Computed values

Mg₂Zn₃Te₅ (Cm), zinc-site bismuth (Bi_Zn) (site 3 of 3), 1 of 9 replaced by PBEsol => lattice parameter a 7.767 Å, cell parameter along the b axis 4.426 Å, c 18.23 Å, average bond length at the dopant site (4 nearest neighbors) 3.051 Å, lattice volume change on a per-atom basis 3.535 %
MnFeGaBi (Pmn2₁), (100) slab, d_slab = 6.2 Å by PBEsol => nearest-neighbor distance averaged over all atoms 2.532 Å, height difference between the highest and lowest nuclei in the film 4.752 Å, min. internuclear distance 2.440 Å
Li₄I₃Cl (Pm-3m) by PET-OMAD-S (machine-learned potential) => V/N 23.7 A^3/atom
rutile VO2 (P42/mnm), (001) surface, 5.6 Å film by AM05 => calculated Eg 0.00 eV; vs experimental value: bulk VO2 (monoclinic, P21/c): band gap 0.7 eV (low-temperature semiconducting phase)
Ge₂Si (Cm) by r2SCAN => calculated largest gap near EF 0.736 eV, calculated gap between the highest occupied and lowest unoccupied levels 0.736 eV
ZrSiGe₂O₈ (P2/m) by PBE0@PBE => calculated Eg 4.29 eV
K₂Na₂Pb₂PN₃ (Fmm2) by PET-MAD-S 1.6 (machine-learned potential) => enthalpy of formation 0.29 eV per atom
PdPtNi₂Ge₂Si₂ (Pm) by PBEsol => enthalpy of formation -0.50 eV per atom
tin dioxide (P-3m1), two-dimensional crystal, 3-layer-thick film by r2SCAN+D3(BJ) => EA 6.05 eV; vs experimental value: SnO2 (P42/mnm): electron affinity 5 eV
In2AlSb3 (I-4m2), (100) surface, 4.6 Å film by PBEsol+D3(BJ) => surface formation energy 0.66 J/m^2
TiVSi4 (P21/m), (010) surface, 5.3 Å film by LDA => work function Φ 4.60 eV
Sc2TiSiO7 (Cm), (010) surface, 8.6 Å film by WC => EA 2.53 eV